{"compound": "ScZr₂Cu₄Si₄", "space_group": "Immm", "method": "DFT (r2SCAN)", "mean imaginary part of the interband dielectric function from 800 to 2500 nm": 23}
{"compound": "AcZn₂AlSi", "space_group": "Imm2", "method": "DFT (r2SCAN)", "mean imaginary part of the interband dielectric function from 800 to 2500 nm": 39}
{"compound": "YZr₃", "space_group": "Pmmn", "method": "DFT (r2SCAN)", "mean imaginary part of the interband dielectric function from 800 to 2500 nm": 43}
{"compound": "MnCoGa₂", "space_group": "P4/mmm", "method": "DFT (r2SCAN)", "mean imaginary part of the interband dielectric function from 800 to 2500 nm": 22}